DFT-HSE06 run on B2 ruthenium aluminide, magnesium-for-aluminum substitution (Mg_Al), site fraction 1/16 finished: near-Fermi-level density of states (DOS, window half-width ≈ 0.4 eV) = 0.619 states/eV per atom
DFT-r2SCAN run on Cd4SeTeS2 (Amm2) finished: conduction-band effective mass = 0.11 m_e
DFT (LDA) run on IrRhPd (P-3m1), (10-10) slab, film thickness 9.4 Å (remark: doubtful: it includes the strain energy of another functional's geometry) finished: surface energy = 3.0 J/m2
DFT-r2SCAN run on Y3GeTe2 (C2/m), (010) slab, film thickness 12.7 Å finished: calculated bandgap = 0.0 eV
DFT-r2SCAN run on Nb4GaGe (P4/mcc), (101) slab, film thickness 6.0 Å finished: surface energy = 2.2 J/m2
r2SCAN+SOC run on A15 V3Ge (Pm-3n), Si substituting for V, 1 in 24 finished: near-Fermi-level density of states (DOS, window half-width ≈ 0.4 eV) = 0.959 states/eV per atom
DFT (LDA) run on Sr4Mg2BiP3 (Cm) (remark: doubtful: it includes the strain energy of another functional's geometry) finished: ΔE_mix vs. Cmc21 Sr2MgBi2 and Cmc21 Sr2MgP2 = 17.81 meV/atom
DFT-PBEsol run on Zr2MoRh (Fm-3m), neutral Zr-on-Rh antisite, 32-atom cell, from the pure elements finished: defect formation energy = 1.9 eV
vdW-DF run on CaLaInGa (F-43m), (110) slab, film thickness 8.0 Å finished: near-Fermi-level density of states (DOS, window half-width ≈ 0.2 eV) = 0.756 states/eV per atom
DFT-PBEsol run on Hf2Si (dihafnium silicide) (I4/mcm) finished: near-Fermi-level density of states (DOS, window half-width ≈ 0.4 eV) = 0.467 states/eV per atom
PET-OMat-S (machine-learned potential) run on TaMn4Cr (Amm2) finished: speed of sound (shear waves, polycrystal) = 3.058 km s⁻¹, ΘD (elastic) = 434.6 K
DFT-r2SCAN run on IrRh3 (Pm-3m), (111) slab, film thickness 8.8 Å finished: surface energy = 2.3 J/m2
DFT-HSE06 run on MgCN2 (magnesium cyanamide), slab model of the (11-20) surface, approx. thickness 8 Å, Ba instead of the outermost Mg finished: CBM depth below vacuum = 0.7 eV
DFT-HSE06 run on Hf5Ti2C7 (P-1), zirconium-for-hafnium substitution (Zr_Hf) (site 3 of 3), site fraction 1/10 finished: substitution energy = 0.1 eV
r2SCAN+D3(BJ)-ATM run on AgZn3GaS5 (P1) finished: calculated largest eigenvalue gap in the neighborhood of the Fermi level = 2.173 eV, calculated gap between the highest occupied and lowest unoccupied levels = 2.173 eV
EAM (force field) run on WFePt2 (P4/mmm) finished: lowest zone-centre optic mode frequency (negative when imaginary) = 69.21 cm-1
DFT (LDA) run on TlHBr2 (I4/mcm), (100) slab, film thickness 14.7 Å (remark: doubtful: it includes the strain energy of another functional's geometry) finished: surface energy = 0.2 J/m2
MS0 run on CaY6Se8 (Fm-3m) (remark: doubtful) finished: near-Fermi-level density of states (DOS, window half-width ≈ 0.4 eV) = 0.390 states/eV per atom
DFT-HSE06 run on MgCdTe2 (Cm), (010) slab, film thickness 6.9 Å finished: calculated lowest direct bandgap = 2.752 eV
DFT-HSE06 run on TaVSi2P2 (P4mm) finished: calculated bandgap = 0.0 eV
DFT (LDA) run on CrSeBr (chromium selenide bromide) (Pmmn), 2D slab, number of layers: 1 finished: CBM depth below vacuum = 5.6 eV
DFT-r2SCAN run on NiAg3In6 (P3m1), neutral indium vacancy (V_In) (next to 2 Ag, 6 In and 3 Ni), 30-site supercell, all Δμ = 0 relative to the elemental phases (remark: doubtful) finished: defect formation energy = 0.0 eV
DFT-PBEsol run on La2CuO4 (Cmce), P substituting for O (6-fold site), 1 in 16 finished: near-Fermi-level density of states (DOS, window half-width ≈ 0.4 eV) = 0.144 states/eV per atom
DFT-PBEsol run on CdSb2O6 (P-31m), tin-for-antimony substitution (Sn_Sb), site fraction 1/6 finished: substitution energy = 1.6 eV